DFT results

When a (010) slab of NbO4Ti (space group Cmmm, #65) (10.2-Å-thick slab) is calculated with MACE-MPA-0 (machine-learned potential), the surface energy is 0.54 J/m2.